monoclinic Pt3Zn2Ni (C2/m, no. 12) by DFT-PBE -> average nearest-neighbor distance around Zn (CN = 12) 2.731 Å, average nearest-neighbor distance around Ni (CN = 12) 2.710 Å
LiZn (Cmmm) by DFT-PBE -> average nearest-neighbor distance around Zn (CN = 12) 2.806 Å